First-principles data

We ran optB88-vdW on W4S3Se2Te3 (Pm) (+1.5% biaxial strain parallel to (001)) and found that its energy relative to the unstrained cell is 6.274 meV/atom and its mean in-plane stress, positive in tension is 2.761 GPa.
We ran PET-OMat-S (machine-learned potential) on Ca3Ag3PBi2 (P-6) and found that its shear modulus (Hill average) is 24.92 GPa, its Young's modulus (Hill average) is 64.00 GPa, its elastic constant C11 is 78.14 GPa, its elastic constant C12 is 31.25 GPa, its elastic constant C13 is 36.19 GPa and its elastic constant C33 is 82.10 GPa.